{"compound": "h-boron nitride", "space_group": "No. 194", "system": "pair made of Si incorporated on the B sublattice and a N vacancy, at the measured lattice, charge +1, spin 1/2, about C2 symmetry, nucleus: N with 3 B at 1.42 to 1.47 Å, 1.42 Å from the atom with the most spin, mean of 2 alike", "method": "HSE06", "isotropic hyperfine parameter A_iso of ¹⁴N [MHz]": 2.17, "dipolar hyperfine coupling T of ¹⁴N (A∥ = A_iso + 2T) [MHz]": 0.90, "¹⁴N nuclear quadrupole coupling constant [MHz]": -0.54, "asymmetry parameter of the electric-field-gradient (EFG) tensor": 0.61, "N↑ − N↓ in the atom's Voronoi cell [electrons]": 0.005, "s-orbital spin population in the atom's PAW sphere [electrons]": 0.001}
{"compound": "wurtzite gallium nitride", "space_group": "No. 186", "system": "pair made of Zn incorporated on the Ga sublattice and Zn incorporated on the Ga sublattice, charge 0, spin 1, about Cs symmetry, nucleus: N with 3 Ga at 1.92 to 1.94 Å and 1 Zn at 2.02 Å, 3.21 Å from the atom with the most spin, mean of 2 alike", "method": "r2SCAN on HSE06 geometries", "remark": "probably depends on the cell's size; in a test radical the isotropic part was over 25% off the all-electron value", "isotropic hyperfine parameter A_iso of ¹⁴N [MHz]": 6.01, "dipolar hyperfine coupling T of ¹⁴N (A∥ = A_iso + 2T) [MHz]": 2.82}
{"compound": "wurtzite aluminum nitride", "system": "Mn incorporated on the Al sublattice, charge 0, spin 2, about C3v symmetry, nucleus: N with 3 Al at 1.86 to 1.89 Å and 1 Mn at 1.99 Å, 1.99 Å from the atom with the most spin, mean of 3 alike", "method": "r2SCAN on HSE06 geometries", "remark": "in a test radical the isotropic part was over 25% off the all-electron value", "isotropic hyperfine parameter A_iso of ¹⁴N [MHz]": 2.73, "dipolar hyperfine coupling T of ¹⁴N (A∥ = A_iso + 2T) [MHz]": -0.70}
{"compound": "beta-Si3N4", "space_group": "P63/m", "system": "Rh on Si's site, charge 0, spin 1/2, about Cs symmetry, nucleus: N with 2 Si at 1.69 to 1.71 Å and 1 Rh at 1.95 Å, 1.95 Å from the atom with the most spin, mean of 2 alike", "method": "DD-PBE0 on HSE06 geometries", "isotropic hyperfine parameter A_iso of ¹⁴N [MHz]": 6.86, "dipolar hyperfine coupling T of ¹⁴N (A∥ = A_iso + 2T) [MHz]": 5.52, "¹⁴N nuclear quadrupole coupling constant [MHz]": -2.79, "N↑ − N↓ in the atom's Voronoi cell [electrons]": 0.091}
{"compound": "corundum (alumina)", "system": "pair made of N incorporated on the O sublattice and Si incorporated on the Al sublattice, charge -1, spin 1/2, about C1 symmetry, nucleus: N with 1 Si at 1.68 Å and 3 Al at 1.85 to 1.96 Å, part of the defect, 1.68 Å from the atom with the most spin", "method": "HSE06", "remark": "this charge is never the stable one", "isotropic hyperfine parameter A_iso of ¹⁴N [MHz]": 20.4, "dipolar hyperfine coupling T of ¹⁴N (A∥ = A_iso + 2T) [MHz]": 2.42, "¹⁴N nuclear quadrupole coupling constant [MHz]": 1.01, "asymmetry parameter of the electric-field-gradient (EFG) tensor": 0.88, "N↑ − N↓ in the atom's Voronoi cell [electrons]": 0.042, "s-orbital spin population in the atom's PAW sphere [electrons]": 0.007}